Calculated properties

crystal & symmetry & system & theory & result & expt. \\
\hline
(001)-oriented BaCu$_2$O$_4$ surface & I4$_1$/a & - & r2SCAN+rVV10 & E$_{vac}$ − E$_{VBM}$ 4.87 eV & - \\
RbBaI$_3$ & R3c & temperature: 300 & Boltzmann equation in PET-MAD, on a structure that the potential relaxed and DFT didn't & mean frequency-normalised phonon linewidth at 300 K from MLIP-based Boltzmann transport 15.80 % & - \\
Cs$_2$InSnF$_6$ & Fm$\bar{3}$m & - & PBEsol & net spin moment 0.00 μB per atom & - \\
monoclinic V$_6$C$_5$ & C2/m & - & r2SCAN & formation enthalpy -0.66 eV atom⁻¹ & - \\
CuBe4O4F & P3m1 & - & r2SCAN+U & bulk modulus B$_0$ 188 GPa & - \\
CuAu$_2$O$_4$ & I4$_1$/a & - & HSE06 & theoretical minimum direct energy gap 2.68 eV; crystal density 7.94 g/cc; E$_{compound}$ − E$_{competing}$ phases 74 meV/atom & - \\
CaLuAgTe$_3$ & R3m & - & r2SCAN & net spin moment 0.00 μB per atom & - \\
LiAu & Fm-3m & no spin & HSE06 & crystal density 9.40 g/cc & - \\
InSb & Pbam & - & r2SCAN+rVV10 & shear modulus of elasticity 18 GPa; modulus of elasticity 45 GPa & InSb (zincblende, F-43m): shear modulus 24.2 GPa (isotropic polycrystal average), Young's modulus 61.9 GPa (isotropic polycrystal average) \\
HgNbS$_2$ & P6$_3$/mmc & - & rev-vdW-DF2 & crystal density 6.86 g/cc; DOS at E$_F$ 0.70 per eV per atom & - \\
K2Mg3Te4 & Pm & - & r2SCAN+rVV10 & lowest zone-center optical phonon frequency 40 cm⁻¹; highest zone-centre vibrational frequency including the LO shift 314 cm⁻¹; average polar-mode frequency ⟨ω⟩ 84 cm⁻¹ & - \\
HgCd2ZnSb4 & P21 & - & HSE06 & theoretical minimum direct energy gap 0.68 eV; crystal density 7.19 g/cc; E$_{compound}$ − E$_{competing}$ phases 28 meV/atom & - \\